We ran r2SCAN+rVV10 on LaMnC (space group P4/nmm) (remark: the magnetic order is undecided) and found that its maximum on-site magnetic moment is 1.80 μ_B, its μ0M is 0.39 T, its absolute spin polarisation at the Fermi level is 28 % and its energetic preference for ferromagnetism over the lowest-lying alternative ordering is 5 meV per magnetic atom.